DFT results

When LiAuI$_{2}$ (P$\bar{4}$2m) is calculated with r2SCAN+D4, the magnetic moment is 0.00 μB/atom.
When CsLa$_{2}$Br$_{5}$ (I4/mcm) is calculated with HSE06+D3, the magnetic moment is 0.00 μB/atom.
We ran DFT-r2SCAN on BaAlH3 (Cmcm) and found that its magnetic moment is 0.00 μB/atom.
We ran DFT-r2SCAN on Ni$_{2}$InGa$_{2}$ (P$\bar{3}$m1) and found that its magnetic moment is 0.00 μB/atom.